DFT results

We ran hybrid DFT (HSE06) on a random alloy of AgIn0.733Sc0.267O2 [R-3m] and found that its calculated band gap with SOC is 2.14 eV and its calculated bowing parameter b of the energy gap is 0.11 eV.

We ran hybrid DFT (HSE06) on the random-alloy phase of YNb0.1Ta0.9O4 [C2/c] and found that its calculated band gap with SOC is 5.46 eV.

We ran hybrid DFT (HSE06) on the random-alloy phase of MgZnTe (Mg content 88.9%) [F-43m] and found that its calculated band gap with SOC is 2.89 eV and its calculated bowing parameter b of the energy gap is 0.67 eV.

We ran hybrid DFT (HSE06) on a random alloy of Y1.792In0.208O3 [Ia-3] and found that its calculated band gap with SOC is 4.98 eV, its calculated minimum direct energy gap is 5.12 eV and its calculated bowing parameter b of the energy gap is 4.20 eV.

We ran hybrid DFT (HSE06) on the random-alloy phase of AgIn(Se0.25S0.75)2 [I-42d] and found that its calculated band gap with SOC is 1.31 eV and its calculated bowing parameter b of the energy gap is 0.03 eV.

When the random-alloy phase of Zn0.25Mg0.75GeO3 [R-3] is calculated with hybrid DFT (HSE06), the calculated band gap with SOC is 5.38 eV.

When the random-alloy phase of Ca4BiPO [I4/mmm] is calculated with hybrid DFT (HSE06), the calculated band gap with SOC is 1.27 eV, the calculated minimum direct energy gap is 1.90 eV, the calculated bowing parameter b of the energy gap is 0.35 eV and the bowing parameter with spin-orbit coupling is 0.78 eV.

When tantalum gallium carbide (Ta2GaC) [R3m] is calculated with DFT (r2SCAN), the calculated band gap with SOC is 0.00 eV.

When the random-alloy phase of Zn(Ta0.25Sb0.75)2O6 [P42/mnm] is calculated with hybrid DFT (HSE06), the calculated band gap with SOC is 3.40 eV and the calculated bowing parameter b of the energy gap is -1.06 eV.

When the random-alloy phase of CuAl(Te0.104S0.896)2 [I-42d] is calculated with hybrid DFT (HSE06), the calculated band gap with SOC is 2.78 eV.

We ran hybrid DFT (HSE06) on the random-alloy phase of Mg0.1Zn0.9SiAs2 [I-42d] and found that its calculated band gap with SOC is 1.72 eV and its calculated bowing parameter b of the energy gap is -0.09 eV.

When the random-alloy phase of CaSrO (Ca content 49.2%) [Fm-3m] is calculated with hybrid DFT (HSE06), the calculated band gap with SOC is 4.97 eV, the calculated minimum direct energy gap is 5.20 eV and the calculated bowing parameter b of the energy gap is 0.22 eV.

We ran hybrid DFT (HSE06) on the random-alloy phase of Cu0.625Ag0.375AlSe2 [I-42d] and found that its calculated band gap with SOC is 2.19 eV and its calculated bowing parameter b of the energy gap is 0.34 eV.

We ran hybrid DFT (HSE06) on the random-alloy phase of GeSn (Sn content 36.7%) [Fd-3m] and found that its calculated band gap with SOC is 0.00 eV and its calculated bowing parameter b of the energy gap is 2.02 eV.

When the random-alloy phase of Ba0.65Sr0.35MoO4 [I41/a] is calculated with hybrid DFT (HSE06), the calculated band gap with SOC is 5.45 eV and the calculated bowing parameter b of the energy gap is 0.07 eV.

We ran hybrid DFT (HSE06) on the random-alloy phase of AgGa0.733In0.267O2 [R-3m] and found that its calculated band gap with SOC is 1.85 eV, its calculated minimum direct band gap over the sampled k-points is 3.08 eV and its calculated bowing parameter b of the energy gap is 0.26 eV.

When the random-alloy phase of ZnSn(Sb0.375P0.625)2 [I-42d] is calculated with hybrid DFT (HSE06), the calculated band gap with SOC is 0.79 eV, the calculated bowing parameter b of the energy gap is 1.72 eV and the bowing parameter with spin-orbit coupling is 1.80 eV.

When the random-alloy phase of Sc0.35In0.65NbO4 [P2/c] is calculated with hybrid DFT (HSE06), the calculated band gap with SOC is 4.90 eV, the calculated minimum direct energy gap is 5.04 eV and the calculated bowing parameter b of the energy gap is 0.95 eV.

When the random-alloy phase of ZnSn(Sb0.625P0.375)2 [I-42d] is calculated with hybrid DFT (HSE06), the calculated band gap with SOC is 0.34 eV and the calculated bowing parameter b of the energy gap is 2.30 eV.

We ran hybrid DFT (HSE06) on the random-alloy phase of Mg0.5Zn0.5V2O6 [C2/m] and found that its calculated band gap with SOC is 3.97 eV, its calculated minimum direct energy gap is 4.00 eV and its calculated bowing parameter b of the energy gap is 0.10 eV.

When the random-alloy phase of Cu2ZnSi0.333Ge0.667Te4 [I-42m] is calculated with hybrid DFT (HSE06), the calculated band gap with SOC is 0.42 eV, the calculated minimum direct energy gap is 0.69 eV and the calculated bowing parameter b of the energy gap is 0.21 eV.

When copper platinum fluoride (Cu2PtF6) [C2/c] is calculated with r²SCAN+rVV10, the calculated band gap with SOC is 0.00 eV.

We ran hybrid DFT (HSE06) on a random alloy of ZrSe1.5S1.5 [P21/m] and found that its calculated band gap with SOC is 1.57 eV, its calculated minimum direct energy gap is 1.69 eV and its calculated bowing parameter b of the energy gap is 0.27 eV.

We ran hybrid DFT (HSE06) on a random alloy of BeS0.246Se0.754 [F-43m] and found that its calculated band gap with SOC is 3.43 eV and its calculated bowing parameter b of the energy gap is 0.46 eV.